crystal & symmetry & case & method & result \\
\hline
hexagonal SSeSn & P6₃mc, hexagonal & two-dimensional (2D) nanosheet, 4L & PBE+D3(BJ) & mean distance to the nearest neighbour 2.643 Å; height between the outermost atoms 20.76 Å; mean spacing of the layers 5.893 Å \\
(100)-oriented monoclinic ordered CoGe₀.₅Si₀.₅ surface & P2₁, monoclinic & t_film = 9.0 Å & PBEsol & mean distance to the nearest neighbour 2.311 Å; distance between the film's outermost nuclei 7.654 Å; shortest distance between two atoms 2.261 Å \\
(101)-oriented L10 FeNi surface & - & t_film = 10.1 Å & PBEsol & mean distance to the nearest neighbour 2.445 Å; distance between the film's outermost nuclei 8.045 Å; shortest distance between two atoms 2.434 Å \\
(100)-oriented epsilon-Au₃In surface & - & t_film = 4.7 Å & PBEsol & mean distance to the nearest neighbour 2.906 Å; distance between the film's outermost nuclei 2.498 Å; shortest distance between two atoms 2.869 Å \\
(100)-oriented tetragonal BeLiP surface & P4/nmm, tetragonal & t_film = 9.0 Å & PBE & mean distance to the nearest neighbour 2.281 Å; distance between the film's outermost nuclei 7.341 Å; shortest distance between two atoms 2.086 Å \\
(100)-oriented orthorhombic nickel monosilicide surface & Pnma, orthorhombic & t_film = 5.1 Å & PBEsol & mean distance to the nearest neighbour 2.259 Å; distance between the film's outermost nuclei 4.103 Å; shortest distance between two atoms 2.244 Å \\
(001)-oriented beta-silver(I) telluride surface & P2₁/c, monoclinic & t_film = 11.4 Å & PBEsol & mean distance to the nearest neighbour 2.753 Å; distance between the film's outermost nuclei 9.266 Å; shortest distance between two atoms 2.697 Å \\
(11-20)-oriented rhombohedral C₂MoSi surface & R3m, rhombohedral & t_film = 9.3 Å & PBE & mean distance to the nearest neighbour 1.903 Å; distance between the film's outermost nuclei 8.048 Å; shortest distance between two atoms 1.811 Å \\
LaY2 & P-6m2 & (11-20) surface, 7.2 Å film & PBEsol & mean distance to the nearest neighbour 3.429 Å; distance between the film's outermost nuclei 5.563 Å; shortest distance between two atoms 3.355 Å \\
(100)-oriented orthorhombic Pb₃SSe₂ surface & Immm, orthorhombic & t_film = 8.5 Å & PBEsol & mean distance to the nearest neighbour 2.778 Å; distance between the film's outermost nuclei 6.383 Å; shortest distance between two atoms 2.721 Å \\
(001)-oriented monoclinic lutetium tantalate surface & P2/c, monoclinic & t_film = 5.2 Å & PBE & mean distance to the nearest neighbour 1.920 Å; distance between the film's outermost nuclei 4.442 Å; shortest distance between two atoms 1.830 Å \\
NiCoO2 & R-3m & (11-20) surface, 8.3 Å film & PBEsol & mean distance to the nearest neighbour 1.805 Å; distance between the film's outermost nuclei 6.842 Å; shortest distance between two atoms 1.771 Å \\
AuIn4 & Ccce & (001) surface, 12.8 Å film & PBEsol & mean distance to the nearest neighbour 2.791 Å; distance between the film's outermost nuclei 11.48 Å; shortest distance between two atoms 2.739 Å \\
(100)-oriented tetragonal tin antimonide surface & I-4m2, tetragonal & t_film = 9.1 Å & PBE & mean distance to the nearest neighbour 3.027 Å; distance between the film's outermost nuclei 5.975 Å; shortest distance between two atoms 3.017 Å \\
(10-10)-oriented trigonal N₃Ti₂Zr surface & P-3m1, trigonal & t_film = 10.6 Å & PBEsol & mean distance to the nearest neighbour 2.040 Å; distance between the film's outermost nuclei 9.394 Å; shortest distance between two atoms 1.931 Å \\
(11-20)-oriented α-sodium cobalt oxide surface & - & t_film = 7.3 Å & PBE & mean distance to the nearest neighbour 1.996 Å; distance between the film's outermost nuclei 6.522 Å; shortest distance between two atoms 1.842 Å \\
(110)-oriented tetragonal Al₂CuIr surface & P4/mmm, tetragonal & t_film = 6.3 Å & PBEsol & mean distance to the nearest neighbour 2.544 Å; distance between the film's outermost nuclei 4.456 Å; shortest distance between two atoms 2.507 Å \\
cuprostibite (dicopper antimonide) & - & (001) slab, t_film = 12.3 Å & PBE & mean distance to the nearest neighbour 2.615 Å; distance between the film's outermost nuclei 10.12 Å; shortest distance between two atoms 2.529 Å \\
(10-10)-oriented trigonal AlCu₂InO₄ surface & P-3m1, trigonal & t_film = 8.0 Å & r2SCAN & mean distance to the nearest neighbour 1.881 Å; distance between the film's outermost nuclei 7.633 Å; shortest distance between two atoms 1.822 Å \\
(110)-oriented orthorhombic Co₃Fe surface & Pmmm, orthorhombic & t_film = 6.0 Å & PBEsol & mean distance to the nearest neighbour 2.425 Å; distance between the film's outermost nuclei 4.087 Å; shortest distance between two atoms 2.404 Å \\
gallium(III) phosphide & - & (110)-oriented slab, t ≈ 10 Å, outermost P atoms replaced with Sb & PBEsol & mean distance to the nearest neighbour 2.371 Å; height between the outermost atoms 8.885 Å; distance from a replaced site to the nearest atom of the rest of the film 2.541 Å \\
(110)-oriented chalcopyrite silver thiogallate surface & I-42d, tetragonal & t_film = 8.2 Å & PBE & mean distance to the nearest neighbour 2.319 Å; distance between the film's outermost nuclei 7.153 Å; shortest distance between two atoms 2.188 Å \\
(110)-oriented Heusler MgNi₂Sn surface & - & t_film = 4.4 Å & PBE & mean distance to the nearest neighbour 2.573 Å; distance between the film's outermost nuclei 2.818 Å; shortest distance between two atoms 2.561 Å \\
(100)-oriented orthorhombic CuMgP surface & Pnma, orthorhombic & t_film = 6.5 Å & PBEsol & mean distance to the nearest neighbour 2.395 Å; distance between the film's outermost nuclei 5.668 Å; shortest distance between two atoms 2.276 Å \\
BiSb₂ScSe₂Te₄ & - & two-dimensional (2D) nanosheet & PBE & mean distance to the nearest neighbour 2.934 Å; height between the outermost atoms 7.316 Å; lattice constant a 8.432 Å; lattice constant b 14.61 Å; mean distance from Bi to its 6 nearest neighbours 3.063 Å; mean distance from Sc to its 6 nearest neighbours 2.916 Å \\
L10 AgAu & P4/mmm & (110) surface, 10.3 Å film & PBE & mean distance to the nearest neighbour 2.885 Å; distance between the film's outermost nuclei 8.274 Å; shortest distance between two atoms 2.854 Å \\
(11-20)-oriented rhombohedral BiLa₂Sb surface & R-3m, rhombohedral & t_film = 9.2 Å & PBEsol & mean distance to the nearest neighbour 3.151 Å; distance between the film's outermost nuclei 7.068 Å; shortest distance between two atoms 3.111 Å \\
(010)-oriented monoclinic ordered Ge₀.₅Si₀.₅O₂ surface & Cc, monoclinic & t_film = 13.3 Å & PBE & mean distance to the nearest neighbour 1.657 Å; distance between the film's outermost nuclei 10.47 Å; shortest distance between two atoms 1.577 Å \\
InGaPAs & Cm & (010) surface, 10.3 Å film & PBE & mean distance to the nearest neighbour 2.456 Å; distance between the film's outermost nuclei 9.033 Å; shortest distance between two atoms 2.342 Å \\
(110)-oriented cubic BeCo₂Si surface & Fm-3m, cubic & t_film = 5.6 Å & PBEsol & mean distance to the nearest neighbour 2.271 Å; distance between the film's outermost nuclei 3.890 Å; shortest distance between two atoms 2.245 Å \\
(100)-oriented orthorhombic AlLa₂PtSi₂ surface & Imm2, orthorhombic & t_film = 8.5 Å & PBE & mean distance to the nearest neighbour 2.672 Å; distance between the film's outermost nuclei 6.873 Å; shortest distance between two atoms 2.398 Å \\
(100)-oriented tetragonal rutile vanadium dioxide surface & - & t_film = 9.1 Å & PBEsol & mean distance to the nearest neighbour 1.830 Å; distance between the film's outermost nuclei 8.769 Å; shortest distance between two atoms 1.748 Å \\